Calculations on In$_3$P$_2$As(11-20) (P3m1) (thickness t = 6.4 Å) with DFT (r2SCAN) yield a mean distance to the nearest neighbour of 2.552 Å, a distance between the film's outermost nuclei of 4.850 Å and a shortest distance between two atoms of 2.516 Å.

With DFT (LDA), we obtain for a neutral Ti-on-P antisite (Ti$_{P}$) (site 1 of 2) in Ti$_2$P (P-62m) (P-rich environment, 27 atoms per supercell) (remark: doubtful: it includes the strain energy of another functional's geometry) a formation energy of 6.10 eV.

Calculations on a (11-20) slab of HfAl (ca. 8 Å thick) with DFT (PBEsol) (remark: doubtful) yield a density of states within about 0.2 eV of the Fermi level of 0.625 states/eV per atom.

With DFT (LDA), we obtain for a two-dimensional crystal of tantalum disulfide (R-3m) (layer count 1) (remark: doubtful: it includes the strain energy of another functional's geometry) a formation energy of -1.15 eV/atom.

Calculations on a two-dimensional crystal of Ge$_6$Te$_5$S with PBE0@PBE yield an electron affinity of 2.88 eV.

Calculations on Hf$_2$ZrNb$_2$S$_{10}$ (Cm) with r²SCAN+D3(BJ) yield a theoretical band gap of 0.00 eV.

With rev-vdW-DF2, we obtain for HfZrCN(11-20) (R3m) (thickness t = 8.1 Å) (remark: doubtful: it includes the strain energy of another functional's geometry) a surface energy of 3.49 J/m2.

With DFT (PBE), we obtain for Ge$_2$BiSbTe$_5$ (Cm) a lattice constant a of 13.74 Å, a lattice constant b of 6.156 Å, a lattice constant c of 9.697 Å, a density of 6.257 g/cm³, a mean distance to the nearest neighbour of 2.868 Å and a β of the conventional cell of 133.9 °.